DFT results

crystal; symmetry; system; functional; remark; result
clean Si-Co-Si trilayer-terminated CoSi2(111); -; "Mo atom (in C5MoO5; bonded to 5 C, and to 2 Si and Co of the surface) of reacted Mo(CO)6 (split into C5MoO5 (on Co and Si) and CO (on Co)), areal coverage of 0.91 per square nanometer"; r²SCAN ΔSCF on r²SCAN+rVV10 geometries; "not checked against measurements; other products may be lower; less sure for a transition metal in a compound"; "core-level Mo 3d5/2 binding-energy shift (relative to Mo bonded to 6 C in gaseous hexacarbonylmolybdenum, after adding the adsorbate-free surface's work function) -1.49 eV; initial-state part of the Mo 3d5/2 shift (relative to Mo bonded to 6 C in gaseous hexacarbonylmolybdenum, after adding the adsorbate-free surface's work function) 0.75 eV; final-state (screening) part of the Mo 3d5/2 shift (relative to Mo bonded to 6 C in gaseous hexacarbonylmolybdenum, after adding the adsorbate-free surface's work function) -2.24 eV"
4H-SiC; #186; titanium interstitial, M_tot = 1 μ_B at q = +3, M_tot = 2 μ_B at q = +2; HISS; such values missed their lab check; "vertical emission energy if radiative (electron capture at charge +3) 2.28 eV; vertical photoionization energy (electron release from charge +2) 3.20 eV; vertical emission energy if radiative (hole capture at charge +2) 0.48 eV; vertical photoionization energy (hole release from charge +3) 1.40 eV"
perovskite CaTiO3 with 1 La for Ca and 1 N for O in 8 formula units; -; lowest arrangement found, stress-free, space group P1; PBEsol; not checked against measurements; "lowest zone-center optical phonon (40-atom cell, no LO-TO splitting) 64 cm-1; highest zone-center optical phonon (40-atom cell, no LO-TO splitting) 862 cm-1"
NO adsorbed on silicon (100)-(2×1) terminated with one Cl per dimer atom; -; molecularly adsorbed at 0.85 per nm²; r²SCAN+rVV10; "not checked against measurements; the gap nearly closes, so it's sensitive to the cell and method; at best metastable, as a reacted form is lower in r2SCAN+rVV10"; adsorption energy (negative if bound) -0.11 eV
gas-phase reaction InI → In + I; -; -; ωB97M(2)//PBE0-D3(BJ); "not checked against measurements; spin-orbit coupling is treated only roughly"; bond dissociation enthalpy at 298 K 309.2 kJ/mol
interstitial O2 molecule in amorphous In-Ga-Zn oxide (In:Ga:Zn = 4:1:1); -; void-adjacent site where it sits as triplet O2 in charge state 0, one O not bonded to any metal, the other bonded to In at 2.48 Å; r2SCAN; "a learned potential made the glass; not checked against measurements, and a related check on crystals missed; one site in one model; includes a lasting rearrangement of the glass"; effective correlation energy U 0.34 eV
step in which adsorbed RhF6 and adsorbed H react to give adsorbed RhF5 and adsorbed HF on Al/Rh-terminated RhAl(110); -; -; harmonic transition-state theory on optB88-vdW//rev-vdW-DF2; "the same calculation in rev-vdW-DF2 missed its lab check on barriers; the surface itself rearranges; only an estimate, as no saddle converged"; log10 of the backward rate constant in s⁻¹ (300 °C, per site at unit coverages) -9.5
gas-phase dissociative electron attachment e⁻ + SiMe(OEt)3 → SiMe(OEt)2⁻ + OEt; -; -; r²SCAN-D4//ωB97X-D3(BJ); "not checked against measurements; a structure keeps a stray imaginary mode"; thermochemical threshold energy at 0 K 3.89 eV
the gas-phase dissociative electron attachment e⁻ + InFCl → InF + Cl⁻; -; -; r²SCAN-D4//ωB97X-D3(BJ); not checked against measurements; thermochemical threshold energy at 0 K -1.64 eV
gas-phase dissociative electron attachment e⁻ + Ga(tBu)3 → Ga(tBu)2 + tBu⁻; -; -; PBE0-D3(BJ)//ωB97X-D3(BJ); not checked against measurements; thermochemical threshold energy at 0 K 2.60 eV
LiIr3; #44; after r2SCAN structural relaxation, unit cell with a < c < b; r²SCAN with spin–orbit coupling; -; "product ρλ of resistivity and mean free path (constant mean free path, along a) 5.84 ×10⁻¹⁶ Ω m²; product ρλ of resistivity and mean free path (constant mean free path, along b) 12.2 ×10⁻¹⁶ Ω m²; product ρλ of resistivity and mean free path (constant mean free path, along c) 9.96 ×10⁻¹⁶ Ω m²; product ρλ of resistivity and mean free path (constant mean free path, from the conductivity's mean over directions) 8.48 ×10⁻¹⁶ Ω m²"
baddeleyite-type HfO2; -; oxygen-site arsenic, 3-fold O site, q = -1, As relaxed off-site, 1e20 cm⁻³ defects, no phonon-carrier scattering, isotropic average; PBEsol (partly with r²SCAN force constants) + T-matrix and Boltzmann transport; "the same calculation in r2SCAN missed its lab check on dopants that give free carriers; the defect's scattering is probably a little low; the host's anharmonic force constants fit less well than usual"; "lattice thermal conductivity at 300 K (free paths limited by boundaries to 20 nm) 4.30 W/(m K); lattice thermal conductivity at 300 K (free paths limited by boundaries to 100 nm) 6.19 W/(m K); lattice thermal conductivity at 300 K (free paths limited by boundaries to 1000 nm) 8.42 W/(m K)"
disordered RuO2 layer on Ru(0001), with 3.8 OH per nm² (a model of ruthenium's native oxide); -; reaction Ru(tmm)(CO)3 → Ru(tmm)(CO)2* + CO (Ru(tmm)(CO)3 = tricarbonyl(trimethylenemethane)ruthenium), 1.57 nm² cell; optB88-vdW//r²SCAN+rVV10; "r2SCAN+rVV10 missed its lab check on barriers; includes a change of the surface's moments; its electronic state is in doubt; one patch of a glass that a learned potential made; other bonds change too; the adsorbed molecule has a nearly broken bond"; activation barrier (from the adsorbed state) 1.08 eV
alpha-quartz SiO2; -; copper interstitial, N↑ − N↓ equivalent to 1 μB at q = 0 and 0 μB at q = -1, higher-lying local minimum at q = 0; HSE06; one charge is never the lowest (negative U); "mass-weighted displacement ΔQ between the charge states (0/-1) 4.08 amu^½ Å; largest displacement of an atom between the charge states (0/-1) 0.36 Å"
Mo(110) with half a monolayer of O adsorbed at three-fold hollows in a (2×1) pattern; -; "F atom (bonded to 2 Mo of the surface; F-surface Mo 2.08 to 2.20 Å) of reacted NF3 (split into N (on Mo) and 3 × F (on Mo)), areal coverage of 0.89 per square nanometer"; r²SCAN ΔSCF on r²SCAN+rVV10 geometries; "its lab check passed, but had no case like this; other products may be lower"; core-level F 1s binding energy (from the Fermi level, calibrated to one measured line) 683.45 eV
wurtzite-type Al0.75Sc0.25N(0001) capacitor with N-terminated TaN(111) electrodes at zero bias; -; 8 cation layers, ordered alloy whose minority cations form zigzag chains, rocksalt TaN pseudomorphic to the film, single ferroelectric domain, abrupt junctions; LDA on r²SCAN+rVV10 geometries; "the same calculation in HSE06 missed its lab check; an electrode reconstructed"; "electron barrier (interface that the polarization points away from) 1.54 eV; electron barrier (interface that the polarization points toward) 1.92 eV; hole barrier (interface that the polarization points away from) 2.12 eV; hole barrier (interface that the polarization points toward) 1.74 eV"
pair of neutral Mn and Fe atoms in vacuum; -; state: lowest found, energy reference: free atoms; scalar-relativistic PBE0; not checked against measurements; "interaction energy (0.5 Å apart) 1088.0 eV; interaction energy (0.6 Å apart) 547.8 eV; interaction energy (0.7 Å apart) 293.9 eV; interaction energy (0.8 Å apart) 166.6 eV; interaction energy (0.9 Å apart) 96.16 eV; interaction energy (1 Å apart) 55.34 eV"
wurtzite-structure AlN with 16.7% of its cation sites occupied by Sc; -; (0001) film, ε_xx = ε_yy = +3%, single SQS cell (Al40Sc8N48); r²SCAN+rVV10; -; "volume per cation site 22.53 Å³; c/a ratio 1.481; mean internal parameter u 0.4008; mean in-plane stress (positive if tensile) 10.2 GPa"
amorphous Al2O3 with 7.2 OH per nm²; -; "I atom (bonded to Si; accepting an H bond from O; one of 3 alike) of intact adsorbed SiI4, coverage 0.90 per nm²"; r²SCAN ΔSCF on r²SCAN+rVV10 geometries; "its lab check passed, but had no case like this; one small patch, and a learned potential made the glass; the surface is metastable, as it has a lower form; at best metastable, as a reacted form is lower"; core-level I 3d5/2 binding energy (from the vacuum level of the adsorbate-free surface, calibrated to one measured line) 624.42 eV
CH4 on the (0001) surface of ruthenium precovered with 5.9 iodine atoms per nm²; -; lateral cell area: 1.02 nm²; r²SCAN+rVV10//rev-vdW-DF2; the same calculation in rev-vdW-DF2 missed its lab check on clean surfaces; "adsorption energy (negative if bound) -0.27 eV; change in adsorption energy from the clean surface (positive if weaker) -0.09 eV"
dissociative ionization of gas-phase N2O by electron impact to give NO⁺ + N + 2e⁻; -; parent molecule: nitrous oxide; r²SCAN-D4//ωB97X-D3(BJ); -; thermochemical threshold energy at 0 K 14.72 eV
free-standing Hf0.5Zr0.5O2 slab (parent phase: monoclinic P21/c, orientation: (111), cation layers: 5); -; Hf and Zr on alternating planes, each surface covered with 4 HF per 49 Å² cell; r²SCAN+rVV10; "not checked against measurements; sensitive to the arrangement of H"; "effective coordination number in cation layer 1 (counted from the face with the higher vacuum level) 6.6; effective coordination number in cation layer 2 (counted from the face with the higher vacuum level) 6.7; effective coordination number in cation layer 3 (counted from the face with the higher vacuum level) 6.7; effective coordination number in cation layer 4 (counted from the face with the higher vacuum level) 6.7; effective coordination number in cation layer 5 (counted from the face with the higher vacuum level) 6.6"
polar orthorhombic (Pca21) Hf0.5Zr0.5O2 with Sr on 6.25% of the cation sites and compensating vacancies on 3.12% of the O sites; -; (111) film, ε_xx = ε_yy = 0%, single SQS cell (Hf15Zr15Sr2O62); r²SCAN+rVV10; -; "effective coordination number of O 3.3; mean bond length of O 2.134 Å"
AlH3Br* dissociation to AlH2Br* + H* on the (110) face of the γ phase of TiAl, Al-terminated; -; -; harmonic transition-state theory on RPBE//rev-vdW-DF2; a bond is so stretched that an adsorbate may be little more than its pieces; "log10 of the forward rate constant in s⁻¹ (200 °C) 11.5; log10 of the forward rate constant in s⁻¹ (300 °C) 11.8; log10 of the forward rate constant in s⁻¹ (400 °C) 12.0; log10 of the backward rate constant in s⁻¹ (300 °C, per site at unit coverages) 10.0"